Computed values

| formula | symmetry | method | mean Bader charge on lanthanum atoms [e] | mean Bader charge on yttrium atoms [e] | mean Bader charge on oxygen atoms [e] |
|---|---|---|---|---|---|
| LaYO3 | #5 | r²SCAN | 2.09 | 2.22 | -1.44 |